Calculations on monoclinic KCuH₂O₂ [C2] (at 10 GPa) with HSE06 yield a calculated direct band gap of 4.699 eV.